[scalar-relativistic LDA] two-atom system of uncharged Ir and Au in free space, lowest-energy electronic solution found, vs. two non-interacting atoms (remark: not checked against measurements): interaction energy at a separation of 1 Å = 328.2 eV, interaction energy at a separation of 1.1 Å = 202.8 eV
[scalar-relativistic CCSD(T)] two-atom system of uncharged Co and Ru in free space, lowest-energy electronic solution found, vs. two non-interacting atoms (remark: not checked against measurements): interaction energy at a separation of 0.7 Å = 541.1 eV, interaction energy at a separation of 0.8 Å = 304.1 eV, interaction energy at a separation of 1.1 Å = 61.88 eV, interaction energy at a separation of 1.2 Å = 35.90 eV, interaction energy at a separation of 1.3 Å = 20.50 eV, interaction energy at a separation of 1.5 Å = 6.075 eV
[scalar-relativistic LDA] two-atom system of uncharged F and I in free space, lowest-energy electronic solution found, vs. two non-interacting atoms (remark: not checked against measurements): interaction energy at a separation of 0.2 Å = 8646.1 eV, interaction energy at a separation of 0.25 Å = 5321.3 eV, interaction energy at a separation of 0.3 Å = 3512.3 eV, interaction energy at a separation of 0.35 Å = 2445.1 eV, interaction energy at a separation of 0.4 Å = 1749.6 eV, interaction energy at a separation of 0.45 Å = 1265.4 eV
[scalar-relativistic Hartree-Fock] two-atom system of uncharged K and Ti in free space, lowest-energy electronic solution found, vs. two non-interacting atoms (remark: not checked against measurements): interaction energy at a separation of 0.5 Å = 895.7 eV, interaction energy at a separation of 0.6 Å = 538.4 eV, interaction energy at a separation of 0.7 Å = 331.4 eV, interaction energy at a separation of 0.8 Å = 203.5 eV, interaction energy at a separation of 0.9 Å = 131.2 eV, interaction energy at a separation of 1 Å = 90.11 eV
[scalar-relativistic CCSD(T)] two-atom system of uncharged Mg and Sr in free space, lowest-energy electronic solution found, vs. two non-interacting atoms (remark: not checked against measurements; less sure, as one determinant describes the pair poorly): interaction energy at a separation of 1.2 Å = 51.04 eV, interaction energy at a separation of 1.3 Å = 36.53 eV, interaction energy at a separation of 1.4 Å = 26.37 eV, interaction energy at a separation of 1.5 Å = 19.37 eV, interaction energy at a separation of 1.6 Å = 14.58 eV, interaction energy at a separation of 1.8 Å = 8.935 eV
[scalar-relativistic LDA] two-atom system of uncharged Ti and Cr in free space, lowest-energy electronic solution found, vs. two non-interacting atoms (remark: not checked against measurements): interaction energy at a separation of 0.5 Å = 991.3 eV, interaction energy at a separation of 0.6 Å = 521.1 eV, interaction energy at a separation of 0.7 Å = 276.3 eV, interaction energy at a separation of 0.8 Å = 152.1 eV, interaction energy at a separation of 0.9 Å = 85.63 eV, interaction energy at a separation of 1 Å = 48.12 eV
[scalar-relativistic ωB97M-V] two-atom system of uncharged Cd and La in free space, lowest-energy electronic solution found, vs. two non-interacting atoms (remark: not checked against measurements): interaction energy at a separation of 0.35 Å = 9736.7 eV, interaction energy at a separation of 0.4 Å = 6797.2 eV, interaction energy at a separation of 0.45 Å = 4880.2 eV, interaction energy at a separation of 0.5 Å = 3588.5 eV, interaction energy at a separation of 0.6 Å = 1989.1 eV, interaction energy at a separation of 0.7 Å = 1167.0 eV
[scalar-relativistic ωB97M-V] two-atom system of uncharged Mg and Nb in free space, lowest-energy electronic solution found, vs. two non-interacting atoms (remark: not checked against measurements): interaction energy at a separation of 0.5 Å = 997.9 eV, interaction energy at a separation of 0.6 Å = 553.2 eV, interaction energy at a separation of 0.7 Å = 328.7 eV, interaction energy at a separation of 0.8 Å = 210.5 eV, interaction energy at a separation of 0.9 Å = 142.1 eV, interaction energy at a separation of 1 Å = 97.51 eV
[scalar-relativistic ωB97M-V] two-atom system of uncharged Ag and Os in free space, lowest-energy electronic solution found, vs. two non-interacting atoms (remark: not checked against measurements): interaction energy at a separation of 0.4 Å = 7974.1 eV, interaction energy at a separation of 0.45 Å = 5514.0 eV, interaction energy at a separation of 0.5 Å = 3917.1 eV, interaction energy at a separation of 0.6 Å = 2131.5 eV, interaction energy at a separation of 0.7 Å = 1221.1 eV, interaction energy at a separation of 0.8 Å = 711.4 eV
[scalar-relativistic MP2] neutral Xe atom interacting with a second neutral Xe atom in vacuum, lowest-energy electronic solution found, vs. two non-interacting atoms (remark: the same calculation in r2SCAN missed its lab check on noble gases' repulsion below 80 eV): interaction energy at a separation of 2.4 Å = 5.809 eV, interaction energy at a separation of 2.6 Å = 3.267 eV, interaction energy at a separation of 2.8 Å = 1.791 eV, interaction energy at a separation of 3 Å = 0.949 eV, interaction energy at a separation of 3.25 Å = 0.401 eV, interaction energy at a separation of 3.5 Å = 0.147 eV
[scalar-relativistic r2SCAN] an isolated pair of neutral Ne and Bi atoms, lowest electronic state found, relative to the separate atoms (remark: not checked against measurements; lacks spin-orbit coupling, which matters here): interaction energy at a separation of 2.6 Å = 0.431 eV, interaction energy at a separation of 2.8 Å = 0.224 eV, interaction energy at a separation of 3 Å = 0.111 eV, interaction energy at a separation of 3.25 Å = 0.042 eV, interaction energy at a separation of 3.5 Å = 0.012 eV
[scalar-relativistic Hartree-Fock] two-atom system of uncharged V and Tc in free space, lowest-energy electronic solution found, vs. two non-interacting atoms (remark: not checked against measurements): interaction energy at a separation of 1.2 Å = 37.09 eV, interaction energy at a separation of 1.3 Å = 22.96 eV, interaction energy at a separation of 1.4 Å = 14.92 eV, interaction energy at a separation of 1.5 Å = 10.07 eV, interaction energy at a separation of 1.6 Å = 6.989 eV
[scalar-relativistic PBE0] an isolated pair of neutral B and Hf atoms, lowest electronic state found, relative to the separate atoms (remark: not checked against measurements; lacks spin-orbit coupling, which matters here): interaction energy at a separation of 1.3 Å = 7.862 eV, interaction energy at a separation of 1.4 Å = 4.068 eV, interaction energy at a separation of 1.5 Å = 1.570 eV, interaction energy at a separation of 1.6 Å = -0.086 eV, interaction energy at a separation of 1.8 Å = -1.982 eV
[scalar-relativistic CCSD(T)] neutral Au atom interacting with a second neutral Au atom in vacuum, lowest-energy electronic solution found, vs. two non-interacting atoms (remark: not checked against measurements): interaction energy at a separation of 1.4 Å = 63.25 eV, interaction energy at a separation of 1.5 Å = 40.32 eV, interaction energy at a separation of 1.6 Å = 25.20 eV, interaction energy at a separation of 1.8 Å = 8.561 eV, interaction energy at a separation of 2 Å = 1.455 eV, interaction energy at a separation of 2.2 Å = -1.310 eV
[scalar-relativistic Hartree-Fock] two-atom system of uncharged Pd and Bi in free space, lowest-energy electronic solution found, vs. two non-interacting atoms (remark: not checked against measurements; lacks spin-orbit coupling, which matters here): interaction energy at a separation of 2 Å = 3.804 eV, interaction energy at a separation of 2.2 Å = 1.187 eV, interaction energy at a separation of 2.4 Å = 0.179 eV
[scalar-relativistic PBE0] two-atom system of uncharged Ne and Al in free space, lowest-energy electronic solution found, vs. two non-interacting atoms (remark: not checked against measurements): interaction energy at a separation of 0.9 Å = 51.85 eV, interaction energy at a separation of 1 Å = 30.92 eV, interaction energy at a separation of 1.1 Å = 18.80 eV, interaction energy at a separation of 1.2 Å = 11.71 eV, interaction energy at a separation of 1.3 Å = 7.523 eV, interaction energy at a separation of 1.4 Å = 4.997 eV
[scalar-relativistic r2SCAN] two-atom system of uncharged H and Lu in free space, lowest-energy electronic solution found, vs. two non-interacting atoms (remark: not checked against measurements): interaction energy at a separation of 1.3 Å = 0.160 eV, interaction energy at a separation of 1.4 Å = -1.131 eV, interaction energy at a separation of 1.5 Å = -1.994 eV
[scalar-relativistic ωB97M-V] an isolated pair of neutral Sr and Nb atoms, lowest electronic state found, relative to the separate atoms (remark: not checked against measurements): interaction energy at a separation of 0.7 Å = 771.0 eV, interaction energy at a separation of 0.8 Å = 486.3 eV, interaction energy at a separation of 0.9 Å = 312.4 eV, interaction energy at a separation of 1 Å = 202.6 eV, interaction energy at a separation of 1.1 Å = 132.5 eV, interaction energy at a separation of 1.2 Å = 86.99 eV
[scalar-relativistic CCSD(T)] two-atom system of uncharged Br and Au in free space, lowest-energy electronic solution found, vs. two non-interacting atoms (remark: not checked against measurements): interaction energy at a separation of 2.2 Å = -2.475 eV
[scalar-relativistic MP2] two-atom system of uncharged As and Tl in free space, lowest-energy electronic solution found, vs. two non-interacting atoms (remark: not checked against measurements; lacks spin-orbit coupling, which matters here): interaction energy at a separation of 1.8 Å = 4.609 eV, interaction energy at a separation of 2 Å = 0.950 eV, interaction energy at a separation of 2.2 Å = -0.410 eV, interaction energy at a separation of 2.4 Å = -1.083 eV
[scalar-relativistic ωB97M-V] two-atom system of uncharged V and Ba in free space, lowest-energy electronic solution found, vs. two non-interacting atoms (remark: not checked against measurements): interaction energy at a separation of 0.7 Å = 639.0 eV, interaction energy at a separation of 0.8 Å = 402.0 eV, interaction energy at a separation of 0.9 Å = 261.0 eV, interaction energy at a separation of 1 Å = 167.8 eV, interaction energy at a separation of 1.1 Å = 108.9 eV, interaction energy at a separation of 1.2 Å = 72.60 eV
[scalar-relativistic LDA] two-atom system of uncharged K and Mo in free space, lowest-energy electronic solution found, vs. two non-interacting atoms (remark: not checked against measurements): interaction energy at a separation of 0.25 Å = 8507.3 eV, interaction energy at a separation of 0.3 Å = 5623.2 eV, interaction energy at a separation of 0.35 Å = 3906.4 eV, interaction energy at a separation of 0.4 Å = 2704.5 eV, interaction energy at a separation of 0.45 Å = 1931.7 eV, interaction energy at a separation of 0.5 Å = 1423.9 eV
[scalar-relativistic PBE0] an isolated pair of neutral He and Mn atoms, lowest electronic state found, relative to the separate atoms (remark: not checked against measurements): interaction energy at a separation of 1.2 Å = 5.875 eV, interaction energy at a separation of 1.3 Å = 4.053 eV, interaction energy at a separation of 1.4 Å = 2.901 eV, interaction energy at a separation of 1.5 Å = 2.160 eV, interaction energy at a separation of 1.6 Å = 1.666 eV, interaction energy at a separation of 1.8 Å = 1.066 eV
[scalar-relativistic CCSD(T)] two-atom system of uncharged Se and Te in free space, lowest-energy electronic solution found, vs. two non-interacting atoms (remark: not checked against measurements): interaction energy at a separation of 1.3 Å = 59.44 eV, interaction energy at a separation of 1.4 Å = 39.04 eV, interaction energy at a separation of 1.5 Å = 24.90 eV, interaction energy at a separation of 1.6 Å = 15.11 eV, interaction energy at a separation of 1.8 Å = 3.885 eV, interaction energy at a separation of 2 Å = -0.986 eV